Computed values

Calculations on S on C's site next to interstitial N in 4H-SiC [P63mc] (4H polytype, charge -1, Cs symmetry) with DFT-r2SCAN yield an average distance between the defect N atom and 4 neighboring Si atoms of 1.774 Å and a total spin moment m_spin of 0 μ_B.